Calculated properties

TASK gives substitutional B on the Si sublattice with added H, close to the interface of SiO<sub>2</sub> on Si(001) (model 2) (0.6 Å into the a-SiO<sub>2</sub> from interface 1) (remark: one site in one model; shallow levels aren't counted) a most stable charge state over the full Si bandgap of 0.00 e.